SnTi₂ (P6₃/mmc, no. 194), (0001) surface | r2SCAN+rVV10 | E_vac − EF 3.74 eV
SrZnF4 (C2/c) | hybrid DFT (HSE06) | computed smallest direct gap 7.16 eV | density 4.47 g/cm³ | energy above the lowest-energy combination of other phases 50 meV/atom